Computed values

- HgSnNAs (#156): PET-OMAD-S (machine-learned potential) compression modulus 66 GPa
- Al (Fm-3m): PBE compression modulus 79 GPa [lab value: bulk modulus = 72.2 GPa (fcc, 298 K)]
- Cd4HgTe5 (P3m1): PET-MAD-S 1.6 (machine-learned potential) compression modulus 38 GPa
- HfSiC2 (#186): PET-OMAD-S (machine-learned potential) compression modulus 167 GPa
- GeTi2O6 (#5): rigid-ion Morse (force field) (remark: doubtful) compression modulus 96 GPa
- ordered In0.5Ga0.5Se0.5Te0.5 (#187): PET-MAD-S 1.6+D3(BJ) (machine-learned potential) compression modulus 27 GPa
- Y3In4N7 (C2/m): PET-OMat-S (machine-learned potential) compression modulus 151 GPa
- ZrNb4CrN6 (#156): PET-OMat-S (machine-learned potential) compression modulus 261 GPa
- LiAgAu2I8 (P-1): SevenNet-0+D3(BJ) (machine-learned potential) compression modulus 20 GPa
- ordered Sc0.75Al0.25N (#123): r2SCAN compression modulus 217 GPa
- Ag3Ni3Sn2 (#25): PET-OMat-S (machine-learned potential) compression modulus 110 GPa
- ordered CdSe0.875Te0.125 (#12): PET-OMAD-S (machine-learned potential) compression modulus 63 GPa
- Ga2AlPAs2 (#156): PBE compression modulus 68 GPa
- NaLaSn2O6 (#123): PBEsol compression modulus 160 GPa
- Mg2TiSiO6 (#146): SevenNet-0 (machine-learned potential) compression modulus 168 GPa
- GeSSe (#156): PET-MAD-S 1.6+D3(BJ) (machine-learned potential) compression modulus 41 GPa
- ordered Hf0.5Ti0.5C (#8): PET-OMAD-S (machine-learned potential) compression modulus 246 GPa
- Nb4Ni3P8 (#115): SevenNet-l3i5 (machine-learned potential) compression modulus 225 GPa
- La3Sn (Pm-3m): LDA compression modulus 51 GPa
- Fe3ScC (#221), on the lattice of Fe3AlC: MACE-MPA-0 (machine-learned potential) compression modulus 230 GPa
- Ba2LaNbO6 (#225): MACE-MPA-0 (machine-learned potential) compression modulus 122 GPa
- TiMoN2 (#187): PBEsol compression modulus 274 GPa
- TiWRuCu (#99): PET-OMat-S (machine-learned potential) compression modulus 203 GPa
- PbZnS2 (#166): LDA compression modulus 31 GPa
- W2Mo2S7Se (Cm): PET-OMat-S+D3(BJ) (machine-learned potential) compression modulus 58 GPa
- ZnSe (Fm-3m): PBE+D3(BJ) compression modulus 80 GPa [lab value: ZnSe (zincblende, F-43m): bulk modulus = 62.4 GPa]
- ordered NiGe0.25Si0.75 (#6): PET-OMat-S (machine-learned potential) compression modulus 156 GPa
- RbPb2PBr2 (#187): PET-MAD-S 1.6 (machine-learned potential) compression modulus 30 GPa
- ordered Sn0.1Si0.4Ge0.5 (#44): PET-OMAD-S (machine-learned potential) compression modulus 70 GPa
- ilmenite-type magnesium metastannate (#148): PET-OMat-S (machine-learned potential) compression modulus 139 GPa
- Nb7Fe6 (R-3m): PET-OMat-S (machine-learned potential) compression modulus 156 GPa
- Zr4NbN5 (#166): MACE-MPA-0 (machine-learned potential) compression modulus 260 GPa